Simulation summary

FeOF (iron(III) oxyfluoride) (Pca2<sub>1</sub>) (transition: Néel) was studied in r2SCAN+rVV10 fit to orders, where its θ<sub>CW</sub> (fit to energies of magnetic configurations) equals -1886 K, its spin-wave bandwidth from exchange constants fitted to magnetic orderings equals 135 meV and its spin-wave speed c from a spin model fitted to the energies of magnetic orderings equals 37.5 km/s. Within r2SCAN, Eu<sub>4</sub>N<sub>2</sub>HCl (R-3m) is found to have an atomic volume of 19.1 Å3/atom.